Computed values

- tetragonal TaZrPb2O6 (P4/mmm, #123), substitutional N on the O site (NO) (next to 2 Ta), 4.17% N: LDA electronic DOS in a window of about ±0.4 eV centered on the Fermi energy 0.327 states/eV per atom